{"compound": "RuCrCl₆", "system": "freestanding sheet", "method": "PBE", "net magnetic moment μ [μ_B/atom]": 0.50}
{"compound": "orthorhombic tridymite (silicon dioxide)", "space_group": "C222₁", "system": "+2% uniaxial strain along [001]", "method": "HSE06@PBE", "calculated VBM–CBM gap [eV]": 7.25, "observed": "unstrained SiO2 (amorphous, fused silica): band gap 8.9 eV"}